According to r2SCAN+rVV10, one Ne atom in ZnSnO₃ (amorphous) (lowest-energy interstitial site of one cell, centre 2.23 Å from the nearest pristine host atom, shortest contact with the host Ne···O 2.47 Å, static configuration) (remark: a learned potential made the glass; a lower site may be missing) has a net atomic charge on Ne (Bader) of -0.06 e, a maximum displacement d_max of any glass atom of 0.26 angstrom and a glass deformation energy E_def of 0.15 eV. According to r2SCAN+rVV10, one Ne atom in Zr₂Al₂O₇ (amorphous) (lowest-energy interstitial site of one cell, centre 2.55 Å from the nearest pristine host atom, shortest contact with the host Ne···O 2.61 Å, static configuration) (remark: a learned potential made the glass) has a net atomic charge on Ne (Bader) of -0.05 e, a maximum displacement d_max of any glass atom of 0.07 angstrom and a glass deformation energy E_def of 0.04 eV. According to r2SCAN+rVV10, one Ne atom in GeS₂ (amorphous) (at one cell's bottleneck, in a ring of 9 Ge and 9 S atoms, centred 2.63 Å from the nearest atom of the undisturbed glass, closest contact Ne to S 2.94 Å, at the transition state) (remark: a learned potential made the glass) has a net atomic charge on Ne (Bader) of -0.04 e, a maximum displacement d_max of any glass atom of 0.32 angstrom and a glass deformation energy E_def of 0.07 eV.